Calculated properties

formula & method & remark & result \\
\hline
orthorhombic Ca$_2$Ge (100) grown on cubic BP (110) & r2SCAN+rVV10 & - & separation work 1.04 J/m^2; shortest nearest-neighbour distance across the interface 2.80 Å; dipole potential step across the interface -2.53 eV \\
tetragonal AgInSe$_2$ (110) grown on antifluorite K$_2$S (111), fit 2 & r2SCAN+rVV10 & - & separation work 0.361 J/m^2; shortest nearest-neighbour distance across the interface 2.41 Å; dipole potential step across the interface 1.71 eV \\
face-centered cubic Pt (100) grown on rhombohedral CuRhO$_2$ (01$\bar{1}$2) & r2SCAN+rVV10 & this method failed a lab check: work of separation & separation work 2.50 J/m^2 \\
YVO$_4$ (110) (zircon structure)/Ru (0001) interface & r2SCAN+rVV10 & this method failed a lab check: a work of adhesion's change between two substrates & ideal work of separation (W$_{sep}$) 1.13 J/m^2; W$_{adh}$ (upper limit 2 × metal surface energy) 1.13 J/m^2; Young–Dupré contact angle 131 deg \\